Computed values

Crystal & Space group & Case & Functional & Remark & Result \\
\hline
Hf2ZrSiC4 & P3m1 & (11-20) surface, 7.0 Å film & HSE12s & doubtful: it includes the strain energy of another functional's geometry & surface energy 1.8 J/m² \\
tetragonal MnCo$_4$Ge$_6$ & I$\bar{4}$2m, No. 121 & tin incorporated on the germanium sublattice (4-fold site), 1 in every 18 substituted & DFT (LDA) & - & density of states within about 0.4 eV of the Fermi level 0.445 states/eV per atom; spin polarisation near the Fermi level -18.88 %; net spin moment of the cell 13.8 μB; largest spin moment on one atom 4.092 μB \\
CsZnBr3 & C2/m & (001) surface, 11.6 Å film & PET-MAD-S 1.6 (machine-learned potential) & - & surface energy 0.1 J/m² \\
RhClI2 & C2/m & sheet, 1 layer & MS0 & - & theoretical band gap 1.9 eV \\
monoclinic Sc$_3$In$_2$Se$_6$ & C2/m, No. 12 & - & DFT-PBEsol & - & bulk modulus 44 GPa \\
rhombohedral Sc$_3$GaO$_6$ & R$\bar{3}$, No. 148 & hafnium incorporated on the scandium sublattice, 1 in every 12 substituted & DFT-HSE06 & - & theoretical widest gap near the Fermi level 6.188 eV; theoretical gap between filled and empty levels 0.000 eV \\
tetragonal Pd$_4$NiAlP & P4/mmm, No. 123 & copper incorporated on the palladium sublattice, 1 in every 16 substituted & DFT-r2SCAN & - & density of states within about 0.4 eV of the Fermi level 0.270 states/eV per atom \\
Gd2B3C2 & Cmmm & (010) surface, 13.6 Å film & DFT-HSE06 & - & density of states within about 0.2 eV of the Fermi level 0.267 states/eV per atom; spin polarisation near the Fermi level -15.62 %; largest spin moment on one atom 7.091 μB \\